DFT results

| Compound | Symmetry | Case | Method | Remark | Result |
|---|---|---|---|---|---|
| orthorhombic LaPtGe₂(001) surface | Cmcm | film thickness 4.4 Å | rev-vdW-DF2 | - | density of states within about 0.2 eV of the Fermi level 0.991 states/eV per atom |
| rhombohedral CsNa₂Bi | R3̄m | neutral sodium vacancy defect (Vac_Na), 32-atom host supercell | Hartree-Fock | doubtful | net spin moment of the cell 0.000 μB; largest spin moment on one atom 0.150 μB |
| BaRhTeO6 | P312 | (11-20) surface, 10.5 Å film | r²SCAN | - | ionization energy 5.9 eV |
| tetragonal ZrInSn₂ | P4/mmm | - | r²SCAN | - | density of states within about 0.2 eV of the Fermi level 0.530 states/eV per atom; mean Fermi velocity 5.503 10⁵ m/s |
| orthorhombic ordered SnS₀.₅Te₀.₅ | Pmc2₁ | - | r²SCAN | - | calculated band gap 0.5 eV |
| trigonal CsK₂ScP₂O₈ | P3̄m1 | neutral potassium vacancy defect (Vac_K), 28-atom host supercell | r2SCAN+rVV10 | - | net spin moment of the cell 1 μB; largest spin moment on one atom 0.138 μB |
| trigonal Cd₅ZnSe₃Te₃ | P3m1 | neutral selenium vacancy defect (Vac_Se) (site 2 of 3), 36-atom supercell, referenced to the pure elements | r2SCAN+D3(BJ) | - | defect formation energy 3.5 eV |
| Cr₂AlB₂ MAB phase(100) surface | - | film thickness 4.4 Å | MACE-MPA-0 (machine-learned potential) | - | surface energy 3.0 J/m2 |
| Zr8Ga4CN3 | P-3m1 | neutral N vacancy (site 2 of 2), 48-atom cell, from the pure elements | r²SCAN | - | defect formation energy 4.7 eV |
| tetragonal Ga₂Te₅ (digallium pentatelluride) | I4/m | chromium-on-tellurium substitution (Cr_Te) (4-fold site), 1 of 20 replaced | GGA-PBEsol | - | net spin moment of the cell 4 μB; largest spin moment on one atom 3.389 μB |
| Ca3Co4Ga2 | C2/m | (010) surface, 4.1 Å film | HSE | - | calculated band gap 0.0 eV |
| orthorhombic HfMoN₂(100) surface | Pnma | film thickness 5.4 Å | r²SCAN | - | work function 4.5 eV |
| CdHg3S2Te2 | Amm2 | neutral S-on-Hg antisite (site 2 of 2), 32-atom cell, from the pure elements | r²SCAN | - | defect formation energy 1.6 eV |
| MnAsSe | P21/c | (001) surface, 5.3 Å film | HSE | - | net moment 1.1 μB/atom |
| orthorhombic silicon(IV) sulfide | - | iodine-on-sulfur substitution (I_S), 1 of 24 replaced | HSE06+D3(BJ) | - | calculated widest gap near the Fermi level 2.437 eV; calculated gap between filled and empty levels 0.775 eV; net spin moment of the cell 1 μB; largest spin moment on one atom 0.139 μB |
| AlBiSe | P21/m | sheet, 1 layer | GAM | - | electron affinity 3.0 eV |
| Ti3Nb2Al2 | R-3m | - | AM05 | - | density of states within about 0.2 eV of the Fermi level 1.181 states/eV per atom |
| hexagonal YMnC₂(112̄0) surface | P6₃/mmc | film thickness 8.4 Å | HISS | - | density of states within about 0.2 eV of the Fermi level 0.256 states/eV per atom; spin polarisation near the Fermi level -27.38 % |
| orthorhombic CaAu₂SiGe | Fmm2 | - | mBEEF | - | density of states within about 0.4 eV of the Fermi level 0.287 states/eV per atom |
| Y4InSeS2 | I-4m2 | - | r²SCAN | - | energy of formation -1.8 eV/atom |
| monoclinic RhNbO₄(001) surface | P2/c | film thickness 7.7 Å | HISS | - | calculated band gap 2.6 eV |
| orthorhombic VOBr₂ (vanadium(IV) oxybromide) | Immm | sheet, 3L | rVV10 | - | work function 6.1 eV |
| tetragonal MgLa₆Sn | P4/mmm | - | PET-OMat-S (machine-learned potential) | - | volume 33 Å³/atom |
| CrNiP | Pnma | (010) surface, 5.2 Å film | HSE | not the ground state | net moment 1.1 μB/atom |